DFT results

formula  system  theory  remark  ΔE_B(Al 2p) relative to the perfect crystal [eV]  initial-state term of ΔE_B(Al 2p) (defective minus perfect crystal) [eV]  final-state term of the Al 2p CLS (referenced to the defect-free bulk) [eV]
α-Al2O3  vacancy on the O sublattice, charge +2, atom: Al with 5 O at 1.78 to 1.94 Å, 2.2 Å from the defect  r²SCAN ΔSCF  such values missed their lab check, which had only other elements  1.04  1.05  -0.01